Simulation summary

## cubic gold (Au) (#225), (110)-oriented surface, 13.0 Å film
PW91 results
remark: doubtful: it includes the strain energy of another functional's geometry
γ_surf: 0.88 J/m^2
experiment: Au (Fm-3m): mean surface energy 1.35 J/m²

## monoclinic Sr2LaTaAs4(100) surface (#12), 21.4 Å film
vdW-DF2 results
remark: doubtful: it includes the strain energy of another functional's geometry
γ_surf: 1.21 J/m^2

## thortveitite-type magnesium diarsenate(110) surface, 15.3 Å film
revTPSS results
remark: doubtful: it includes the strain energy of another functional's geometry
γ_surf: 0.50 J/m^2

## trigonal In3AsSb2(11-20) surface (#164), 8.2 Å film
PBEsol results
γ_surf: 0.54 J/m^2

## rutile GeO2 (P42/mnm), (001) surface, 11.6 Å film
PBE+D3(BJ) results
remark: doubtful: it includes the strain energy of another functional's geometry
γ_surf: 2.29 J/m^2

## SrLaGe4 (P6/mmm), (11-20) surface, 6.6 Å film
revPBE results
remark: doubtful: it includes the strain energy of another functional's geometry
γ_surf: 0.33 J/m^2

## monoclinic sodium metaantimonite (NaSbO2) (#15), (001)-oriented surface, 8.7 Å film
MACE-MPA-0+D3(BJ) (machine-learned potential) results
γ_surf: 0.64 J/m^2

## trigonal GeC5(11-20) surface (#156), 8.3 Å film
r2SCAN results
γ_surf: 0.81 J/m^2

## marcasite FeTe2 (Pnnm), (001) surface, 3.9 Å film
SevenNet-l3i5 (machine-learned potential) results
γ_surf: 0.53 J/m^2

## monoclinic ordered Hf0.5Ti0.5O2(110) surface (#12), 10.9 Å film
MACE-MPA-0 (machine-learned potential) results
γ_surf: 0.57 J/m^2

## orthorhombic Ag2Na2OTe(100) surface (#35), 12.2 Å film
SevenNet-0 (machine-learned potential) results
γ_surf: 0.14 J/m^2

## monoclinic Ni3Te2(100) surface (#11), 12.2 Å film
WC results
remark: doubtful: it includes the strain energy of another functional's geometry
γ_surf: 0.38 J/m^2

## VTaC2 (R-3m), (10-10) surface, 5.3 Å film
r2SCAN results
γ_surf: 3.38 J/m^2

## rhombohedral InBNSb(11-20) surface (#160), 7.2 Å film
PBEsol results
γ_surf: 0.61 J/m^2

## orthorhombic Mn2ZnS3(001) surface (#71), 5.3 Å film
PBEsol results
remark: not the ground state
γ_surf: 1.01 J/m^2

## FeB-type titanium monosilicide(100) surface (#62), 6.5 Å film
PET-MAD-S 1.6 (machine-learned potential) results
γ_surf: 2.68 J/m^2